Computed values

BiSn4PTe4 (Cm), temperature: 300
functional: PET-OMat, anharmonic (SCPH), on a structure that the potential relaxed and DFT didn't
degree of anharmonicity σ at 300 K from SCPH with a machine-learning interatomic potential, neglecting zero-point vibrations: 0.38